Computed values

With CHGNet 0.3.0 (machine-learned potential), we obtain for β1-Cu3Al [Fm-3m] a volume of 12.4 Å³/atom. With DFT-r2SCAN, we obtain for Ru2Hf2C3 [C2/m] (+0.75% uniaxial strain along [001]) a longest Hf–neighbour distance in the first coordination sphere of 2.310 angstrom and a strain averaged over the two transverse directions of -0.205 %. Calculations on Ti4Rh4Sb3As [P-43m] with DFT-HSE06 yield a strong-absorption onset (α = 10 μm⁻¹) of 2.505 eV, a 589 nm reflectivity of 41.42 %, an optical constant n at 589 nm of 4.611, a k (589 nm) of 0.045, an optical constant n at 193 nm of 2.002 and a k (193 nm) of 1.987. With DFT-r2SCAN, we obtain for ScWCr [Imma] a calculated band gap of 0.00 eV. With DFT-r2SCAN, we obtain for Co3Ru4Cu5 [P3m1] a shear sound speed (polycrystalline) of 3.090 km s⁻¹ and a Debye temperature (elastic) of 445.1 K. With PET-OMat-S (machine-learned potential), we obtain for AgGa2PSe2 [I-4m2] a volume of 24.1 Å³/atom. With DFT-HSE06, we obtain for CsFeI2Br [C2/m] (spins up-up-down) a calculated band gap of 2.65 eV. Calculations on BaCaAl2O5 [Cm] (on the lattice of SrCaAl2O5) with DFT-PBEsol yield a strong-absorption onset (α = 10 μm⁻¹) of 4.197 eV, a 589 nm reflectivity of 12.07 %, an optical constant n at 589 nm of 2.065, a k (589 nm) of 0.000, an optical constant n at 193 nm of 2.500 and a k (193 nm) of 0.489. Calculations on CoPt7 [Fm-3m] (spins ferromagnetic) with DFT-PBEsol yield an electronic DOS in a window of about ±0.4 eV centered on the Fermi energy of 1.348 states/eV per atom, a spin polarization ratio near the Fermi energy of -31.38 % and a maximum atom-resolved spin moment of 2.071 μB. With PET-OMAD-S (machine-learned potential), we obtain for Rh2Pt5 [C2/m] (+1% uniaxial strain along [100]) a volume of 14.6 Å³/atom. With DFT-r2SCAN, we obtain for ZrV2C [Cmcm] (-1.2% biaxial strain in the (010) plane) a lattice parameter along the a axis of 3.137 angstrom, a unit cell dimension b of 9.333 angstrom, a length of lattice vector c of 6.921 angstrom, a mass per unit volume of 6.723 g/cm³, a mean nearest-neighbour distance of 2.266 angstrom and a shortest C–neighbor distance in the first coordination shell of 2.169 angstrom. With DFT-PBEsol, we obtain for WTa2Mo2C5 [R3m] an electronic DOS in a window of about ±0.2 eV centered on the Fermi energy of 0.473 states/eV per atom. With vdW-DF-C09, we obtain for TiPdGe [Pnma] an electronic DOS in a window of about ±0.4 eV centered on the Fermi energy of 0.477 states/eV per atom. With PBEsol+DMFT, we obtain for Y3CoTe [P2_1/m] (+3% shear strain between [010] and [100]) a maximum PM-phase persistent d-shell moment of 0.150 μB, a max. instantaneous d moment of 1.452 μB and a QP mass enhancement of 1.105. Calculations on Pb2ZnS2Se [Cmc21] (-1.5% biaxial strain in the (001) plane) with DFT-r2SCAN yield a longest Pb–neighbour distance in the first coordination sphere of 3.608 angstrom and a (001) out-of-plane strain of 1.296 %. Calculations on LaGaTeSe [Pm] with DFT-HSE06 yield a calculated band gap of 1.06 eV.